Simulation summary

| Crystal | Space group | System | Method | Result |
|---|---|---|---|---|
| tetragonal TiRhPtAu | No. 119 | - | PET-MAD-S 1.6 (machine-learned potential) | lowest zone-centre optic mode frequency (negative when imaginary) 125.7 cm-1 |
| tetragonal FeCo2Pt | No. 123 | neutral V_Fe center, supercell of 32 atoms | BEEF-vdW | electronic density of states near the Fermi level (within about 0.4 eV) 1.068 states/eV per atom; electron spin polarization in an energy window around EF -62.35 %; total spin magnetic moment of the cell 50.23 μB; largest single-site spin moment (m_max) 2.882 μB |